When Tl3Al2GaSe5Te (No. 8) is calculated with PBE+D3(BJ), the mean atomic volume is 28.4 Å³/atom.

We ran DFT-PBEsol on a neutral sulfur-on-tungsten antisite in a sheet of tungsten(IV) sulfide (36-atom supercell) and found that its electron affinity χ is 4.82 eV.